DFT results

compound; symmetry; method; result; experimental value
(NH4)4(HTeOF3)(HTeSO5F3)(SO4); P1; r2SCAN+rVV10; "bandgap pressure coefficient α_P 92.2 meV/GPa; computed dE_g/d ln V -2.28 eV; computed volume deformation potential of the minimum direct band gap -2.35 eV; incompressibility K 24.7 GPa"; -
AgCuGeSe3; Cc, No. 9; DFT (r2SCAN); "bandgap pressure coefficient α_P -0.2 meV/GPa; computed dE_g/d ln V 0.01 eV; computed volume deformation potential of the minimum direct band gap 0.35 eV; incompressibility K 58.8 GPa"; -
ordered Ba0.5Ca0.5ZrO3; Cmmm, No. 65; DFT (r2SCAN); "bandgap pressure coefficient α_P 8.1 meV/GPa; computed dE_g/d ln V -1.26 eV; computed volume deformation potential of the minimum direct band gap 0.04 eV; incompressibility K 155 GPa"; -
Sr3Ti2VO9; C2/m, No. 12; r2SCAN+U; "bandgap pressure coefficient α_P -19.0 meV/GPa; computed dE_g/d ln V 3.46 eV; computed volume deformation potential of the minimum direct band gap 3.42 eV; relative change in magnetic moment per unit volumetric strain, (dM/M)/(dV/V) 0.72; incompressibility K 182 GPa"; -
Ba(XeF2)5(AsF6)2; Fmmm, No. 69; DFT (r2SCAN); "bandgap pressure coefficient α_P -113 meV/GPa; computed dE_g/d ln V 2.01 eV; computed volume deformation potential of the minimum direct band gap 2.83 eV; incompressibility K 17.8 GPa"; -
gamma-selenious anhydride; Pmc21, No. 26; r2SCAN+rVV10; "bandgap pressure coefficient α_P -0.1 meV/GPa; computed dE_g/d ln V 0.00 eV; computed volume deformation potential of the minimum direct band gap 1.13 eV; incompressibility K 27.1 GPa"; -
MgCr2SnSe6; R3, No. 146; DFT (r2SCAN); "bandgap pressure coefficient α_P 16.8 meV/GPa; computed dE_g/d ln V -1.20 eV; computed volume deformation potential of the minimum direct band gap -0.92 eV; relative change in magnetic moment per unit volumetric strain, (dM/M)/(dV/V) 0.59; incompressibility K 71.5 GPa"; -
Cu2BeGeTe4; I-4, No. 82; r2SCAN+rVV10; "bandgap pressure coefficient α_P 28.5 meV/GPa; computed dE_g/d ln V -1.70 eV; computed volume deformation potential of the minimum direct band gap -2.69 eV; incompressibility K 59.7 GPa"; -
C16H10Cl4O6Zn; P-1, No. 2; r2SCAN+rVV10; "bandgap pressure coefficient α_P -49.7 meV/GPa; computed dE_g/d ln V 0.74 eV; computed volume deformation potential of the minimum direct band gap 0.82 eV; incompressibility K 14.8 GPa"; -
NiCr2S4; C2/m, No. 12; DFT (r2SCAN); "bandgap pressure coefficient α_P -31.7 meV/GPa; computed dE_g/d ln V 2.53 eV; computed volume deformation potential of the minimum direct band gap 1.46 eV; relative change in magnetic moment per unit volumetric strain, (dM/M)/(dV/V) 0.47; incompressibility K 79.9 GPa"; -
BiTiTaO6; P-31c; DFT (r2SCAN); "bandgap pressure coefficient α_P -25.8 meV/GPa; computed dE_g/d ln V 3.80 eV; computed volume deformation potential of the minimum direct band gap 3.34 eV; incompressibility K 147 GPa"; -
ordered MgTe0.5Se0.5; R3m, No. 160; r2SCAN+rVV10; "bandgap pressure coefficient α_P 59.4 meV/GPa; computed dE_g/d ln V -2.58 eV; computed volume deformation potential of the minimum direct band gap -2.58 eV; incompressibility K 43.5 GPa"; -
Zn3Al2S6; R3, No. 146; DFT (r2SCAN); "bandgap pressure coefficient α_P 98.9 meV/GPa; computed dE_g/d ln V -5.29 eV; computed volume deformation potential of the minimum direct band gap -5.32 eV; incompressibility K 53.4 GPa"; -
kieserite-type ZnSeO4·H2O; -; DFT (r2SCAN); "bandgap pressure coefficient α_P 42.1 meV/GPa; computed dE_g/d ln V -2.09 eV; computed volume deformation potential of the minimum direct band gap -2.15 eV; incompressibility K 49.7 GPa"; -
Ba2InTiSe5; Cmc21; r2SCAN+rVV10; "bandgap pressure coefficient α_P -5.7 meV/GPa; computed dE_g/d ln V 0.24 eV; computed volume deformation potential of the minimum direct band gap 0.52 eV; relative change in magnetic moment per unit volumetric strain, (dM/M)/(dV/V) 0.20; incompressibility K 42.3 GPa"; -
Cu7PS6; P213, No. 198; DFT (r2SCAN); "bandgap pressure coefficient α_P 8.2 meV/GPa; computed dE_g/d ln V -0.59 eV; computed volume deformation potential of the minimum direct band gap -0.47 eV; incompressibility K 71.0 GPa"; -
C16H15N3; P-1, No. 2; r2SCAN+rVV10; "bandgap pressure coefficient α_P -144 meV/GPa; computed dE_g/d ln V 1.59 eV; computed volume deformation potential of the minimum direct band gap 1.60 eV; incompressibility K 11.0 GPa"; -
BaCaMo2O8; I-4m2; DFT (r2SCAN); "bandgap pressure coefficient α_P -15.2 meV/GPa; computed dE_g/d ln V 0.94 eV; computed volume deformation potential of the minimum direct band gap 0.05 eV; incompressibility K 62.1 GPa"; -
Zn3MoN4; Pmn21, No. 31; DFT (r2SCAN); "bandgap pressure coefficient α_P 5.0 meV/GPa; computed dE_g/d ln V -0.81 eV; computed volume deformation potential of the minimum direct band gap -0.70 eV; incompressibility K 161 GPa"; -
RbZn(HSeO3)2Br; P2/c, No. 13; DFT (r2SCAN); "bandgap pressure coefficient α_P -13.2 meV/GPa; computed dE_g/d ln V 0.32 eV; computed volume deformation potential of the minimum direct band gap 0.16 eV; incompressibility K 23.9 GPa"; -
TlGeI3; Pnma, No. 62; r2SCAN+rVV10; "bandgap pressure coefficient α_P -88.4 meV/GPa; computed dE_g/d ln V 1.89 eV; computed volume deformation potential of the minimum direct band gap 1.62 eV; incompressibility K 21.4 GPa"; -
Sr3SiO; Pnma; r2SCAN+rVV10; "bandgap pressure coefficient α_P -48.4 meV/GPa; computed dE_g/d ln V 2.51 eV; computed volume deformation potential of the minimum direct band gap 2.51 eV; incompressibility K 51.9 GPa"; -
Ag8SF6; R-3, No. 148; DFT (r2SCAN); "bandgap pressure coefficient α_P -2.6 meV/GPa; computed dE_g/d ln V 0.19 eV; computed volume deformation potential of the minimum direct band gap -0.13 eV; incompressibility K 72.5 GPa"; -
3R-tantalum(IV) selenide; -; r2SCAN+rVV10; "bandgap pressure coefficient α_P -16.3 meV/GPa; computed dE_g/d ln V 0.59 eV; computed volume deformation potential of the minimum direct band gap 0.38 eV; relative change in magnetic moment per unit volumetric strain, (dM/M)/(dV/V) 0.61; incompressibility K 36.0 GPa"; TaSe2 (phase not stated): bulk modulus = 44 GPa